{"compound": "Re solute at the Σ5(210)[001] STGB in bcc Mo", "system": "substitutional at the most compressed Mo site, one solute per 0.89 nm²", "method": "r²SCAN", "remark": "this method missed its lab check", "ΔE_seg (bulk Mo substitutional reference, negative = exothermic segregation) [eV]": -0.27}